olivine-type LiLuSiO4 / r2SCANh, of the electrons alone, at long wavelengths / birefringence: 0.037 / refractive index: 1.717
CaAlZr6N8 (space group P3m1, #156) / PBEsol / net magnetic moment: 0.0 μB/atom